Simulation summary

gas-phase TS for protolytic formation of W(CH₃O)Cl₄ from WCl₅ and CH₃OH with release of HCl, reaction path with 2S+1 = 2 by ωB97X-D3(BJ) → bond-breaking W···Cl distance 2.61 angstrom, Mayer bond order of the breaking W–Cl bond 0.49, bond-breaking H···O distance 1.35 angstrom, Mayer bond order of the breaking H–O bond 0.27, W···O separation in the nascent bond 1.96 angstrom, Mayer bond order of the forming W-O bond 0.83
gas-phase WOCl₄ + AlH₃ ligand-exchange product complex before dissociation into WH(O)Cl₃ and AlH₂Cl, singlet state by ωB97X-D3(BJ) → W-Cl internuclear distance for the bond broken in going from reactants to products 4.50 angstrom, Mayer bond order of the W–Cl bond broken in the reaction 0.00, Al-H internuclear distance for the bond broken in going from reactants to products 2.68 angstrom, Mayer bond order of the Al–H bond broken in the reaction 0.00, r(W–H) for the bond made in the reaction 1.70 angstrom, tungsten-hydrogen bond order from Mayer analysis for the bond that the reaction forms 0.91